DFT results

Task: estimate the r2SCAN meta-GGA result for Ir$_2$BeB$_2$ (iridium beryllium boride) (#194).
Answer: computed VBM–CBM gap 0.0 eV

Task: estimate the r2SCAN+rVV10 result for CuAl$_5$S$_8$ thiospinel.
Answer: computed VBM–CBM gap 1.8 eV